Calculations on tetragonal ZrPd5Ga intermetallic [P4/mmm, no. 123] (-1% uniaxial strain parallel to [001]) with r²SCAN yield a unit cell dimension a of 4.034 angstrom, a lattice parameter c of 6.907 angstrom, a D_calc of 10.24 g/cc, a mean NN distance of 2.598 angstrom, a shortest bond length from Ga to its first coordination sphere of 2.514 angstrom and a distance from gallium to the furthest atom in its first coordination sphere of 2.514 angstrom.